the surface reaction COH_ads → CO_ads + H_ads on CoAl(110), Al/Co termination was studied in harmonic transition-state theory on r2SCAN+rVV10//rev-vdW-DF2 (remark: the same calculation in rev-vdW-DF2 missed its lab check on barriers; the slab's lower magnetic state isn't used), where its 200 °C forward rate constant, log10(k/s⁻¹) equals 4.6, its 300 °C forward rate constant, log10(k/s⁻¹) equals 6.1, its 400 °C forward rate constant, log10(k/s⁻¹) equals 7.2 and its log10 k_b (s⁻¹ per site, unit coverages) at 300 °C equals -7.6. interstitial C near the interface of SiO2 on the polar faces of 4H-SiC (2.4 Å into the 4H-SiC from interface 2, the C face, (000-1), of 4H-SiC against SiO2, bonded to 2 C at charge +2, bonded to 2 C + 2 Si at charge -2, Fermi level at the VBM of 4H-SiC, against graphite) was studied in HSE06 (remark: one site in one model; not checked against measurements), where its ΔE_f, charge state +2 equals 0.83 eV, its ΔE_f, charge state +1 equals 1.95 eV, its ΔE_f, charge state 0 equals 3.30 eV, its ΔE_f, charge state -1 equals 6.13 eV and its ΔE_f, charge state -2 equals 9.40 eV. MoO2Cl2 adsorbed on a full inhibitor layer of tris(dimethylamino)(methyl)silane (bound by SiMe(NMe2)3 + H* → SiC5H15N2* + C2H7N; 1.4 per nm²) on amorphous SiO2 with 4.1 OH per nm² (1.45 nm² cell, gas at 10 Pa) was studied in transition-state theory on r2SCAN+rVV10 (remark: not checked against measurements; one patch of a glass that a learned potential made; the slab has a lower form; with estimated vibrations), where its log10 of the equilibrium fractional coverage of the molecular (non-dissociated) precursor state at 400 °C, ignoring its reactions equals -9.6. the splitting of a free MoHF molecule into neutral MoH and F fragments was studied in r2SCAN-D4//ωB97X-D3(BJ) (remark: not checked against measurements), where its bond dissociation energy (BDE) at 0 K equals 5.05 eV. The removal of one surface atom as SiCl4(g) on β-Si3N4(0001) surface bearing 6.0 NH2 and 6.0 NH per nm², with 4.0 HCl per nm² adsorbed (1.50 nm² cell) was studied in r2SCAN+rVV10 (remark: not checked against measurements; an upper bound), where its lowest-energy removal cost among the sites examined, any ligands taken off the surface equals 4.40 eV. Within rev-vdW-DF2, the reaction Mo(CH2CHCH2)Cp(CO)2* + O* → Mo(cyclo[CCHCHCHCH])(CH2CHCH2)(CO)2* + OH* on Mo(111) is found to have a d_TS(C-H), breaking bond of 1.45 Å, a H-O bond length in the transition state (forming bond) of 1.26 Å, a transition-state imaginary-mode wavenumber with immobile slab atoms, sign dropped of 1450 cm-1, a q_ads(TS), net Bader charge of -3.46 e and a ZPE(TS) − ZPE(reactant state) of -0.10 eV. Within r2SCAN with HSE06 band edges, K on Ge's site in zinc-blende GeSi (F-43m) (remark: a further charge may be stable) is found to have a most positive thermodynamically stable charge state of 0.00 e and a lowest stable net charge of -1 e. The reaction BuPO3H2 → O2P(OH)Bu* + H* (by O-H scission; BuPO3H2 = butylphosphonic acid) on bare Cu(111) slab (1.48 nm² cell) was studied in optB88-vdW//r2SCAN+rVV10 (remark: r2SCAN+rVV10 missed its lab check on barriers), where its transition-state energy relative to the adsorbed state equals 0.73 eV and its transition-state level, with the zero of energy at the separated reactants equals -0.45 eV.